First-principles data

Task: estimate the PBEsol result for orthorhombic BeHgZnS3 (space group No. 44) (biaxial ε∥ = -1.5%, (100) plane) (remark: doubtful).
Answer: mean electronic relative permittivity 7.041 and long-wavelength refractive index (mean over directions) 2.654

Q: What does r2SCAN+D3(BJ)-ATM give for orthorhombic Mg2CdZnSe4 (space group No. 38)?
A: The mean electronic relative permittivity is 5.222 and the long-wavelength refractive index (mean over directions) is 2.285.

Q: What does PBEsol give for CsRbZn2P2 (space group P-3m1) (remark: doubtful)?
A: The mean electronic relative permittivity is 8.494 and the long-wavelength refractive index (mean over directions) is 2.914.

Task: estimate the PBEsol result for cubic MgHfIrIn (space group No. 216) (remark: doubtful).
Answer: mean electronic relative permittivity 19.16 and long-wavelength refractive index (mean over directions) 4.378

Task: estimate the r2SCAN result for orthorhombic Bi2OSe2 (space group No. 36).
Answer: mean electronic relative permittivity 11.86 and long-wavelength refractive index (mean over directions) 3.444

Task: estimate the PBEsol result for monoclinic BaCuBSe3 (space group No. 12) (remark: doubtful).
Answer: mean electronic relative permittivity 8.514 and long-wavelength refractive index (mean over directions) 2.918

Q: What does PBEsol give for monoclinic ScIn2AlO6 (space group No. 12)?
A: The mean electronic relative permittivity is 4.930 and the long-wavelength refractive index (mean over directions) is 2.220.

Q: What does PBEsol give for monoclinic Na2ScSbTe4 (space group No. 10) (remark: doubtful)?
A: The mean electronic relative permittivity is 12.44 and the long-wavelength refractive index (mean over directions) is 3.527.

Task: estimate the PBEsol result for SrPb4Se5 (space group Immm) (remark: doubtful).
Answer: mean electronic relative permittivity 16.01, mean lattice thermal conductivity at 300 K 1.328 W/(m K), mean lattice thermal conductivity at 300 K with a single isotope of each element 1.332 W/(m K) and long-wavelength refractive index (mean over directions) 4.001

Task: estimate the PBEsol result for monoclinic Cs3RbAg2Bi2 (space group No. 6) (remark: doubtful).
Answer: mean electronic relative permittivity 7.877 and long-wavelength refractive index (mean over directions) 2.807

Q: What does r2SCAN give for monoclinic In3GaTeSe3 (space group No. 6)?
A: The mean electronic relative permittivity is 10.70 and the long-wavelength refractive index (mean over directions) is 3.271.

Task: estimate the LDA result for trigonal SrSnWO6 (space group No. 149).
Answer: mean electronic relative permittivity 4.186, long-wavelength refractive index (mean over directions) 2.046 and birefringence (extraordinary less ordinary index) -0.327

Q: What does PBEsol give for chalcopyrite-type ZnGeP2 (biaxial ε∥ = -1%, (110) plane) (remark: doubtful)?
A: The mean electronic relative permittivity is 12.15 and the long-wavelength refractive index (mean over directions) is 3.486.
Experiment gives unstrained ZnGeP2 (I-42d) a refractive index of 3.14 (at 2300 nm). Experiment gives unstrained ZnGeP2 (chalcopyrite, I-42d) an electronic permittivity of 10.07.

Q: What does PBEsol give for tetragonal Tl2SBr5Cl (space group No. 107)?
A: The mean electronic relative permittivity is 6.842 and the long-wavelength refractive index (mean over directions) is 2.616.

Task: estimate the r2SCAN result for monoclinic Cs3Bi3Se5S (space group No. 8).
Answer: mean electronic relative permittivity 7.849 and long-wavelength refractive index (mean over directions) 2.802

Task: estimate the PBEsol result for monoclinic Ga4SiO8 (space group No. 12).
Answer: mean electronic relative permittivity 3.784 and long-wavelength refractive index (mean over directions) 1.945